Computed values

Formula	Case	Theory	Remark	Distance from the attacked Al to the leaving O [Å]	Distance from the attacked Al to the molecule's attacking H [Å]	Distance from the molecule's attacking H to the transferred H [Å]	Distance from the leaving O to the transferred H [Å]
amorphous Al3O3N	reaction Al-O + H2 → Al-H + H-O of one molecule with one Al-O bond, at one 1.76 Å bond picked as typical, with the attacked Al bonded to 2 O and 2 N, and the leaving O to 3 Al at angles of 93° and 137° to the bond, with the molecule beside it, before it reacts	r2SCAN+rVV10	a learned potential made the glass	1.77	2.79	0.75	3.29
Zr$_{2}$Al$_{2}$O$_{7}$ glass	reaction Al-O + H2 → Al-H + H-O of one molecule with one Al-O bond, at one 1.81 Å bond picked for a low transition state, with the attacked Al bonded to 5 O, and the leaving O to 1 Al and 2 Zr at angles of 101° and 125° to the bond, with the molecule beside it, before it reacts	r2SCAN+rVV10	a learned potential made the glass	1.82	2.34	0.75	2.19